First-principles data

a-InGaZnO (In:Ga:Zn = 3:2:1), O atom (neighbours Ga at 1.83 Å (which has 4 O), Zn at 1.86 Å (4 O), In at 2.17 Å (6 O); 2.95 Å from the defect) at an O vacancy (charge 0; the missing O was bonded to 2 In and 1 Zn; nearest metals In at 1.6 Å, In at 2.3 Å, Ga at 2.8 Å, Zn at 2.9 Å and Ga at 3.4 Å)
functional: HSE06 on r²SCAN geometries
remark: such values missed their lab check; a learned potential made the glass
¹⁷O quadrupolar coupling constant C_Q: 4.91 MHz
electric field gradient asymmetry parameter: 0.13